Calculated properties

At the hybrid DFT (HSE06) level, an In substitutional on Zn in Ni4Cu3Zn (space group I4/mmm, tetragonal) (sublattice concentration 1/4) shows a density of states N(E) averaged over approximately EF ± 0.4 eV of 0.349 states/eV per atom.
At the hybrid DFT (HSE06) level, a neutral Zn monovacancy in La2PdZn (space group P21/m, monoclinic) (32-atom supercell) shows a density of states N(E) averaged over approximately EF ± 0.4 eV of 0.777 states/eV per atom.
According to DFT-PBEsol, Hf3Fe2In (space group P4/mmm, tetragonal) has a density of states N(E) averaged over approximately EF ± 0.4 eV of 0.680 states/eV per atom.
According to DFT-PBEsol, W2Ni5Pt (space group Fmmm, orthorhombic) (dopants close together) has a density of states N(E) averaged over approximately EF ± 0.4 eV of 0.409 states/eV per atom and an energy of the pair relative to the two isolated defects of 0.282 eV.
According to DFT (r2SCAN), ordered Hf1.25Zr0.75N (space group Cm, monoclinic) has a density of states N(E) averaged over approximately EF ± 0.4 eV of 0.626 states/eV per atom, a Hill-averaged shear modulus GH of 93.71 GPa, a Hill Young's modulus EH of 238.7 GPa, an energy of mixing ΔE_mix (reference states: Hf2N and Zr2N, both in space group P-3m1) of 0.137 meV atom⁻¹, a Poisson's ratio (Hill) of 0.273 and a polycrystalline P-wave velocity of 5.304 km/s.
At the rev-vdW-DF2 level, LaIr3Pt2 (space group P6/mmm) shows a density of states N(E) averaged over approximately EF ± 0.4 eV of 0.847 states/eV per atom.
At the DFT-PBEsol level, La2Pt3AuSi4 (space group P-4m2) shows a density of states N(E) averaged over approximately EF ± 0.4 eV of 0.440 states/eV per atom.
At the vdW-DF2 level, a Cd substitutional on Ga in BaPd3Ga2 (space group P6/mmm, hexagonal) (sublattice concentration 1/12) shows a density of states N(E) averaged over approximately EF ± 0.4 eV of 0.333 states/eV per atom.
At the MS-B86bl level, Ir2ZnGa (space group Fm-3m, cubic) (remark: doubtful) shows a density of states N(E) averaged over approximately EF ± 0.4 eV of 0.328 states/eV per atom.
According to hybrid DFT (HSE06), Ta substituting for Hf in MgHfZrPd (space group P4mm) (1 in 8) has a density of states N(E) averaged over approximately EF ± 0.4 eV of 0.451 states/eV per atom.
According to DFT-PBEsol, a Ca substitutional on Y (8-fold site) in Y5Ge3 (space group P63/mcm, hexagonal) (sublattice concentration 1/20) has a density of states N(E) averaged over approximately EF ± 0.4 eV of 0.610 states/eV per atom.
At the DFT-PBEsol level, a W substitutional on Ti in Zr3Ti3Ge2P (space group P-62m, hexagonal) (sublattice concentration 1/9) shows a density of states N(E) averaged over approximately EF ± 0.4 eV of 0.589 states/eV per atom.
At the DFT-PBEsol level, a neutral O monovacancy (site 2 of 2) in Rh2MoO6 (space group P42/mnm, tetragonal) (36-atom supercell) shows a density of states N(E) averaged over approximately EF ± 0.4 eV of 0.348 states/eV per atom.
At the BEEF-vdW level, Zr4RhCu3 (space group R-3m, rhombohedral) shows a density of states N(E) averaged over approximately EF ± 0.4 eV of 0.896 states/eV per atom.
At the optB88-vdW level, BaIrRhB2 (space group I-4m2, tetragonal) shows a density of states N(E) averaged over approximately EF ± 0.4 eV of 0.264 states/eV per atom.
At the DFT (r2SCAN) level, CaMg5Ga2 (space group C2/m) shows a density of states N(E) averaged over approximately EF ± 0.4 eV of 0.358 states/eV per atom.